First-principles data

Formula  Space group  Case  Theory  Remark  Result
BeF₅Sc  I4̄  temperature: 300  Boltzmann equation in PET-MAD (on a structure that the potential relaxed and DFT didn't)  -  mean free path above which phonons carry half of the heat at 300 K (Boltzmann transport, machine-learned potential) 12.4 nm
S₂Se₂SnSr₃  Fmm2  -  hybrid DFT (HSE06)  -  theoretical minimum direct band gap 1.71 eV; theoretical electronic band gap E_g with SOC included 1.57 eV; mass per unit volume 4.36 g/cm3; decomposition energy (negative if stable) 30 meV/atom
Ga₃ScZn₂  P4mm  -  r2SCAN, for the best-conducting or the mean polarisation  above a zero of ε1 at 0.96 eV that is too damped to count  lowest plasmon energy (best-conducting or mean polarization) 14.20 eV
Ag₂I₂TeZn  P6₃mc  -  r2SCAN+rVV10  -  heat of formation -0.33 eV per atom